Benchmark for DyMn2O5 (Pbam)

### Density
| source | value | notes |
|---|---|---|
| r²SCAN+U | 6.7 g/cm³ | calculated |
| lab | 6.5 g/cm³ | pycnometry |
| lab | 6.6 g/cm³ | X-ray |
| lab | 6.7 g/cm³ | pycnometry |